Computed values

Formula & Space group & Case & Theory & Remark & Result \\
\hline
Mg2AlBiO6 & R3 & Ti substituting for Al, 1 in 4 & r²SCAN & - & a-axis length 5.189 angstrom; length of lattice vector c 13.90 angstrom; average of the 6 shortest interatomic distances from the doping site 1.979 angstrom; relative change in mean atomic volume 2.050 % \\
TiNb$_{2}$Si$_{5}$Ge & C2 & - & optB86b-vdW & doubtful: it includes the strain energy of another functional's geometry & E$_{mix}$ (ref. TiNb$_{2}$Ge$_{6}$ and TiNb$_{2}$Si$_{6}$, both C222) 11.81 meV atom⁻¹ \\